Computed values

## 4.5×10²⁰ cm⁻³ Bi-doped SiC (polytype 3C, F-43m, Si-site dopant fraction 0.926%), periodic array of neutral dopants, at the undoped r2SCAN lattice, no spin-orbit coupling
TASK on r2SCAN geometries results
remark: the same calculation in HSE06 missed its lab check
rigid-band conductivity effective mass of the pure host at the same free-electron density: 0.308 m0
rigid-band unscreened plasma energy of the pristine host at equal electron density: 1.42 eV

## 4H-SiC (P63mc) with Sb on 2.08% of the C sites (1.0×10²¹ cm⁻³), periodic array of neutral dopants, site beside 4 Si (hexagonal), at the undoped r2SCAN lattice, site symmetry 3m, no spin-orbit coupling
TASK on r2SCAN geometries results
remark: the same calculation in HSE06 missed its lab check; another form is close in energy, and other methods may prefer it
rigid-band conductivity effective mass of the pure host at the same free-electron density: 0.416 m0
rigid-band unscreened plasma energy of the pristine host at equal electron density: 1.83 eV

## phosphorus-doped 2H-WS2 (P63/mmc) at a doping concentration of 2.3×10²¹ cm⁻³ (6.25% of S sites), bulk layered crystal, periodic array of neutral dopants, at the undoped r2SCAN+rVV10 lattice, no spin-orbit coupling
TASK on r2SCAN+rVV10 geometries results
remark: the same calculation in HSE06 missed its lab check
optical effective mass m*_opt (undoped host, rigid bands, same hole concentration): 0.829 m0
unscreened ħω_p (undoped host, rigid bands, same hole concentration): 1.96 eV

## 3C-SiC (F-43m) containing 1.8×10²¹ cm⁻³ of substitutional As_C (3.7% of the C sublattice), periodic array of neutral dopants, at the undoped r2SCAN lattice, no spin-orbit coupling
HSE06 on r2SCAN geometries results
remark: this method missed its lab check
rigid-band conductivity effective mass of the pure host at the same free-electron density: 0.371 m0
rigid-band unscreened plasma energy of the pristine host at equal electron density: 2.58 eV